Simulation summary

When AlCdSbTe [R3m] is calculated with HSE06, the calculated E_g (direct) is 1.68 eV and the calculated E_gap with SO coupling is 1.42 eV.